Computed values

crystal, space group, case, theory, remark, result
step RhCl3* + B* → RhCl2* + BCl* on Rh(111) with a preadsorbed B coverage of 23.8 nm⁻², -, surface cell area 1.01 nm², r²SCAN+rVV10//rev-vdW-DF2, "the same calculation in rev-vdW-DF2 missed its lab check on clean surfaces' barriers; the layer has a lower arrangement that the search missed; the barrier may be too high, as the path starts above the reactants' lowest state; the surface itself rearranges; the layer rearranges into a lower form than its reference; the slab's lower magnetic state isn't used; the clean surface's value is doubtful", "ETS(covered) − ETS(clean), both relative to the gas phase -0.05 eV"
A-lanthana, -, "Al_La–Sr_La pair, charge -1, C1 but nearly Cs symmetry, local vibrational mode: the highest of 4, mainly a stretch of O-Al", RPBE at r²SCAN's lattice, "its lab check passed, but had no case like this", harm. freq. 656 1/cm
monoclinic zirconium dioxide, -, "Ti_Zr, N↑ − N↓ equivalent to 1 μB at q = -1 and 2 μB at q = -2", HSE06, "from an extrapolated curve; such barriers missed their lab check, and real ones can be far lower", "activation barrier for capture of an electron at charge -1, Marcus model 0.13 eV"
zinc-blende ZnS, F-43m, "Ag on Zn's site next to interstitial H, charge 0, C3v symmetry, local vibrational mode: the 3rd highest of 4, mostly of atoms other than the defect's H, 2-fold degenerate, in a phonon gap", r²SCAN, "its lab check passed, but had no case like this", change in harmonic wavenumber upon deuteration at the defect's H site -8.0 1/cm; harmonic isotopic frequency ratio ω_H/ωD (D substituted for the H atom of the defect) 1.032